formula & space group & case & method & result & observed \\
\hline
BaSnP2O8 & C2/m & - & LDA & calculated smallest direct gap 3.978 eV & optical gap = 3.65 eV (UV absorption edge, UV-Vis absorption) \\
GeBi$_2$Sb$_2$Te$_7$ & P3m1 & - & rev-vdW-DF2 & average volume per atom 32 Å^3/atom & - \\
platinum digermanide (PtGe$_2$) & Pnnm & applied [010]–[100] shear of +4.5% & LAK & density of states within about 0.2 eV of the Fermi energy 0.336 states/eV per atom & - \\
Cd2STe & P63mc & - & PBEsol & lowest zone-center optical phonon frequency (negative if imaginary) 20.89 cm-1 & - \\